Computed values

formula	symmetry	system	theory	remark	energy of substitution [eV]
tetragonal intermetallic MnPd3Al4	P4/mmm	Co substituting for Mn, substitution level 1/4	MACE-MPA-0 (machine-learned potential)	-	-0.5
orthorhombic intermetallic La2Au3Ag	Fmmm	Cd substituting for Au (site 1 of 2), substitution level 1/18	GGA-PBEsol	doubtful	0.3
orthorhombic Tl4Br3At	Cmmm	In substituting for Tl (next to 2 At and 4 Br), substitution level 1/16	LDA	doubtful: it includes the strain energy of another functional's geometry	0.4
tetragonal SnGe3Si6	I-4m2	In substituting for Si (next to 2 Ge and 2 Si), substitution level 1/30	r2SCAN+rVV10	doubtful	0.7
Li2SrAg2P2	R-3m	Si substituting for P, 1 in 8	PET-MAD-S 1.6 (machine-learned potential)	-	1.5
orthorhombic magnesium scandium platinum silicide MgScPt4Si2	Amm2	Cu substituting for Pt (site 2 of 2), substitution level 1/12	r²SCAN	-	1.2
trigonal zirconium tin sulfide Zr2Sn3S10	P-3m1	Al substituting for Sn (site 2 of 2), substitution level 1/9	SevenNet-0+D3(BJ) (machine-learned potential)	-	-1.0
tetragonal cesium strontium cadmium arsenide Cs2SrCdAs2	P-4m2	P substituting for As, substitution level 1/16	PBEsol+D3(BJ)	doubtful: it includes the strain energy of another functional's geometry	0.2
cubic magnesium zinc oxide Mg3ZnO4	P-43m	N substituting for O, substitution level 1/16	N12	-	6.0
orthorhombic zinc silicon nitride	Pna21	S substituting for N (site 2 of 2), substitution level 1/16	LDA	doubtful: it includes the strain energy of another functional's geometry	4.1
orthorhombic pentatantalum trisilicide (Ta5Si3)	Fmmm	Au substituting for Ta (site 1 of 3), substitution level 1/20	SevenNet-l3i5 (machine-learned potential)	-	2.2
chalcopyrite cadmium germanium diphosphide	-	Ca substituting for Cd, substitution level 1/8	HSE	doubtful: it includes the strain energy of another functional's geometry	-1.0
AlTa3C2 MAX phase	-	Zr substituting for Ta (3-fold site), substitution level 1/24	PET-OMAD-S (machine-learned potential)	-	-0.4
CuInCr4S8	F-43m	Cl substituting for S (next to 3 Cr and 1 In), 1 in 16	HSE	doubtful: it includes the strain energy of another functional's geometry	0.8
triclinic Sn2SiGe3	P1	Bi substituting for Ge (site 3 of 6), substitution level 1/12	LDA	doubtful: it includes the strain energy of another functional's geometry	0.9
2H-carborundum	P63mc	Se substituting for Si, substitution level 1/18	PET-OMat-S (machine-learned potential)	-	5.0